Calculated properties

r2SCAN+rVV10 shifted to the HSE06 gap predicts that Rb2SHBr (P21/m, No. 11) has an onset of direct absorption at 1 per μm of 4.64 eV, a theoretical onset above band gap of 0.09 eV, an onset of direct absorption at 10 per μm of 5.80 eV, a direct absorption at 589 nm of 0.00 per μm and an efficiency of an ideal solar cell 0.5 μm thick by direct absorption of 0.0 %. r2SCAN shifted to the HSE06 gap gives CsHSeO3 (P-1, No. 2) an onset of direct absorption at 1 per μm of 5.94 eV, a theoretical onset above band gap of 0.21 eV, an onset of direct absorption at 10 per μm of 6.37 eV, a direct absorption at 589 nm of 0.00 per μm and an efficiency of an ideal solar cell 0.5 μm thick by direct absorption of 0.0 %. r2SCAN shifted to the HSE06 gap gives BaCdC2O6 (R-3, No. 148) an onset of direct absorption at 1 per μm of 6.01 eV, a theoretical onset above band gap of 0.55 eV, an onset of direct absorption at 10 per μm of 6.96 eV, a direct absorption at 589 nm of 0.00 per μm and an efficiency of an ideal solar cell 0.5 μm thick by direct absorption of 0.0 %. r2SCAN+U shifted to the HSE06 gap gives Mg2Mn(PO4)2 (P21/c) an onset of direct absorption at 1 per μm of 6.30 eV, a theoretical onset above band gap of 1.13 eV, an onset of direct absorption at 10 per μm of 8.20 eV, a direct absorption at 589 nm of 0.00 per μm and an efficiency of an ideal solar cell 0.5 μm thick by direct absorption of 0.0 %. r2SCAN shifted to the HSE06 gap gives MgSrGe2O6 (C2/c, No. 15) an onset of direct absorption at 1 per μm of 5.32 eV, a theoretical onset above band gap of 0.11 eV, an onset of direct absorption at 10 per μm of 6.18 eV, a direct absorption at 589 nm of 0.00 per μm and an efficiency of an ideal solar cell 0.5 μm thick by direct absorption of 0.0 %. r2SCAN+U shifted to the HSE06 gap predicts that ferrous carbonate (C2/c, No. 15) has an onset of direct absorption at 1 per μm of 4.12 eV, a theoretical onset above band gap of 0.24 eV, an onset of direct absorption at 10 per μm of 5.60 eV, a direct absorption at 589 nm of 0.00 per μm and an efficiency of an ideal solar cell 0.5 μm thick by direct absorption of 0.0 %. r2SCAN+rVV10 shifted to the HSE06 gap predicts that Sb2S6O21 (P-1) has an onset of direct absorption at 1 per μm of 6.06 eV, a theoretical onset above band gap of 0.08 eV, an onset of direct absorption at 10 per μm of 6.15 eV, a direct absorption at 589 nm of 0.00 per μm and an efficiency of an ideal solar cell 0.5 μm thick by direct absorption of 0.0 %. r2SCAN shifted to the HSE06 gap predicts that PdNa2O3 (C2/m, No. 12) has an onset of direct absorption at 1 per μm of 3.00 eV, a theoretical onset above band gap of 0.25 eV, an onset of direct absorption at 10 per μm of 3.08 eV, a direct absorption at 589 nm of 0.00 per μm and an efficiency of an ideal solar cell 0.5 μm thick by direct absorption of 4.3 %.